Computed values

With r2SCAN, we obtain for MgZr in P4/mmm, no. 123 a formation energy of 0.07 eV per atom.